DFT results

## clean m-HfO2(001), surface Hf atom (bonded to 4 O, and to 2 O of the adsorbate; 0.9 Å below the adsorbate-free surface's top heavy atom) beside intact adsorbed RuO4, adsorption density 0.95 nm⁻²
r2SCAN ΔSCF on r2SCAN+rVV10 geometries results
remark: its lab check passed, but had no case like this; the surface is metastable, as it has a lower form; a bond of the surface opens; less sure for a transition metal in a compound
core-level Hf 4f7/2 binding-energy shift (relative to the substrate's own line): -0.07 eV
initial-state part of the Hf 4f7/2 shift (relative to the substrate's own line): -0.23 eV
final-state (screening) part of the Hf 4f7/2 shift (relative to the substrate's own line): 0.16 eV